Crystal & Symmetry & Case & Theory & Remark & Result & expt. \\
\hline
ZrHf$_3$O$_8$ & C222 & - & GGA-PBE & - & lowest optical phonon at the zone centre (negative if imaginary) 111.2 cm⁻¹ & - \\
fluorite-type CoSi$_2$ & Fm$\bar{3}$m & (001) in-plane biaxial strain of -1% & GFN1-xTB (tight binding) & - & energy relative to the unstrained cell 1.352 meV/atom; mean in-plane stress, positive in tension -1.560 GPa & - \\
MgZnNI & R3m & - & PBE+D3 & - & volume 16.9 Å³/atom & - \\
Sc$_4$GeTe$_7$ & P$\bar{3}$m1 & - & DFT-LDA & - & mean electron effective mass 0.62 m_e & - \\
FeNiB$_2$ & Cm & - & MACE-MPA-0 (machine-learned potential) & - & formation energy -0.29 eV/atom & - \\
AlSb & F$\bar{4}$3m & - & DFT-LDA & - & static dielectric constant 13.1 & static permittivity = 11 (300 K) \\
Hf$_2$N$_2$O & Cmcm & keeping the Ti$_2$N$_2$O lattice & r2SCAN meta-GGA & doubtful & hole mass (harmonic mean over directions) 0.472 m_e & - \\
InGaO3 & R3c & +4.5% uniaxial strain along [0001] & PBE+D3 & - & mean electron effective mass 0.17 m_e & - \\